A 2D form of Hf<sub>4</sub>VSnS<sub>12</sub> was studied in GGA-PBEsol (remark: doubtful: the run may have ended in a false, metastable or unconverged electronic or spin state), where its ionization potential equals 5.96 eV. Mn<sub>6</sub>AgNi (P4/mmm) was studied in MACE-MPA-0 (machine-learned potential), where its elastic constant C44 equals 96.13 GPa, its Poisson's ratio (Hill average) equals 0.225, its longitudinal speed of sound in a polycrystal equals 4.619 km/s, its transverse speed of sound in a polycrystal equals 2.753 km/s and its elastic Debye temperature equals 384.7 K. Within MACE-MPA-0 (machine-learned potential), KNa<sub>3</sub>In<sub>2</sub>Al<sub>2</sub> (P-4m2) (-0.5% uniaxial strain along [110]) is found to have a volume of 25.2 Å³/atom. Within GGA-PBE, NbNO (I41md) (at 8 GPa) is found to have a hole mass (harmonic mean over directions) of 0.473 m_e. Sr<sub>2</sub>HfTiO<sub>6</sub> (Amm2) was studied in SevenNet-0 (machine-learned potential), where its formation energy equals -3.28 eV/atom. Si<sub>3</sub>C<sub>2</sub>Ge (I-4m2) was studied in GGA-PBE, where its volume equals 13.4 Å³/atom. A 2D form of ZrMo<sub>2</sub>O<sub>8</sub> (+2% biaxial strain in its plane) was studied in GGA-PBE, where its energy relative to the unstrained cell equals 4.925 meV/atom and its mean in-plane stress, positive in tension equals 1.586 N/m. Sr<sub>3</sub>Ru<sub>2</sub>SnO<sub>9</sub> (P4/mmm) was studied in GGA-PBE, where its lattice constant a equals 4.019 Å, its lattice constant c equals 12.07 Å, its density equals 6.196 g/cm³ and its mean distance to the nearest neighbour equals 2.155 Å.